When Sn substituting for Sb in Li3SbS4 [I-42m] (1 in 8) is calculated with r²SCAN-L (remark: doubtful: it includes the strain energy of another functional's geometry), the substitution energy is 0.52 eV.
When an In dopant on a Zn site in Cd₂Zn₂S₃Se [Amm2] (1-in-8 replacement) is calculated with PET-OMAD-S (machine-learned potential), the substitution energy is 0.85 eV.
We ran hybrid DFT (HSE06) on a La dopant on a Ca site in Ca₂CuO₃ [Immm] (1-in-10 replacement) and found that its substitution energy is -1.38 eV.
We ran vdW-DF3-opt1 on a Br dopant on a S site in HfSTe [P2₁/m] (1-in-8 replacement) (remark: doubtful: it includes the strain energy of another functional's geometry) and found that its substitution energy is 0.37 eV.
When Ga substituting for Al (next to 4 Pt) in Pt2CuAl3 [P-4m2] (1 in 12) is calculated with hybrid DFT (HSE06), the substitution energy is 0.45 eV.
When Zr substituting for Sc (8-fold site) in Sc5Si3 [P63/mcm] (1 in 30) is calculated with hybrid DFT (HSE06), the substitution energy is 0.10 eV.
When Ta substituting for Zr (4-fold site) in Zr4GaC2 [Cmcm] (1 in 24) is calculated with PET-OMAD-S (machine-learned potential), the substitution energy is 0.79 eV.
When a Zn dopant on an Au site in Ca₃Pd₈Au [R3m] (1-in-4 replacement) is calculated with DFT-PBEsol, the substitution energy is -0.07 eV.
When a P dopant on an As site (site 2 of 2) in Cs₂Mo₃As₃ [P-6m2] (1-in-12 replacement) is calculated with SevenNet-0 (machine-learned potential), the substitution energy is -0.27 eV.
When a Se dopant on a S site (site 2 of 4) in Nb₂MoVS₈ [P-6m2] (1-in-24 replacement) is calculated with r²SCAN+D3(BJ), the substitution energy is 0.38 eV.
We ran r²SCAN+rVV10+SOC on a Hf dopant on a Sb site (next to 6 Te) in GeSb₄STe₆ [P-3m1] (1-in-12 replacement) (remark: doubtful: it includes the strain energy of another functional's geometry) and found that its substitution energy is -1.55 eV.
When an In dopant on a Pb site in AgPb₂ClBr₄ [C2/m] (1-in-6 replacement) is calculated with hybrid DFT (HSE06) (remark: doubtful: it includes the strain energy of another functional's geometry), the substitution energy is 1.14 eV.